With r²SCAN+rVV10, we obtain for the band of the Ge-H stretch of GeH bonded to three Si (one mode per cell) at the reacting site after the step GeH4(g) → GeH3* + H* (at neighbouring atoms of two dimers in one row (bare Ge and bare Ge)) on clean 2×1-reconstructed Si(001) surface (2.4 nm² cell) (remark: the product may have lower forms) a harmonic wavenumber of 2054 cm-1, an anharmonic wavenumber (Morse estimate) of 1974 cm-1 and a harmonic wavenumber with D in place of H of 1462 cm-1.